Computed values

Q: What does r²SCAN give for Ge4 Mn1 Ni15 (#123)?
A: The heat of formation is -0.23 eV/atom.

Task: estimate the r²SCAN result for Cr5 Ni1 Rh6 (#71).
Answer: heat of formation -0.13 eV/atom

Q: What does r2SCAN+rVV10 give for Ag2 Br9 Cs3 Pb1 (#164)?
A: The heat of formation is -1.21 eV/atom.

Task: estimate the r²SCAN result for Fe4 Mo1 Rh1 (#216).
Answer: heat of formation 0.06 eV/atom

Q: What does r²SCAN give for NaVOF$_{4}$·H$_{2}$O (#33)?
A: The heat of formation is -2.42 eV/atom.

Q: What does r2SCAN+rVV10 give for Ag1 Al2 Au1 Te4 (#82)?
A: The heat of formation is -0.35 eV/atom.

Task: estimate the r²SCAN result for Cs2Mg(SeO4)2·6H2O (P21/c).
Answer: heat of formation -1.28 eV/atom

Task: estimate the r²SCAN result for Mo4Mn (I4/m).
Answer: heat of formation 0.07 eV/atom

Task: estimate the r2SCAN+rVV10 result for C$_{32}$H$_{34}$N$_{4}$O$_{10}$ (#2).
Answer: heat of formation -0.30 eV/atom

Task: estimate the r²SCAN result for Ca1 Hg1 Sn1 (#186).
Answer: heat of formation -0.60 eV/atom

Task: estimate the r²SCAN result for YMgPd2In4 (Amm2).
Answer: heat of formation -0.59 eV/atom

Q: What does r²SCAN give for Mn1 Na3 Rh2 S6 (#12)?
A: The heat of formation is -0.98 eV/atom.

Task: estimate the r2SCAN+rVV10 result for ordered RbBr$_{0.625}$Cl$_{0.375}$ (#166).
Answer: heat of formation -2.09 eV/atom

Q: What does r²SCAN give for As2 Ca1 Fe1 Ru1 (#119)?
A: The heat of formation is -0.59 eV/atom.

Task: estimate the r²SCAN result for Y2Pt4Zn5 (Fmmm).
Answer: heat of formation -0.80 eV/atom

Task: estimate the r²SCAN result for Ag4 Al1 Sc5 (#123).
Answer: heat of formation -0.31 eV/atom

Task: estimate the r²SCAN result for Al4 Ir1 Ni1 Ru2 (#166).
Answer: heat of formation -0.86 eV/atom

Task: estimate the r²SCAN result for ordered Mg$_{0.5}$Cd$_{0.5}$O (#122).
Answer: heat of formation -2.00 eV/atom

Q: What does r²SCAN give for Mn3 Si1 (#25)?
A: The heat of formation is -0.16 eV/atom.
Measurements on Mn3 Si1 (Fm-3m) find a formation enthalpy of -25.6 kcal/mol, or -0.278 eV/atom (298 K).

Q: What does r²SCAN give for In5 La3 Pd1 (#189)?
A: The heat of formation is -0.75 eV/atom.

Q: What does r2SCAN+rVV10 give for Ag1 K1 Rb1 Sb1 (#11)?
A: The heat of formation is -0.47 eV/atom.

Task: estimate the r²SCAN result for Cr4 Ga3 N3 V2 (#15).
Answer: heat of formation -0.61 eV/atom

Task: estimate the r²SCAN result for Ge1 La3 Zn3 (#44).
Answer: heat of formation -0.49 eV/atom

Task: estimate the r2SCAN+rVV10 result for KAgPaSe3 (Cmcm).
Answer: heat of formation -1.32 eV/atom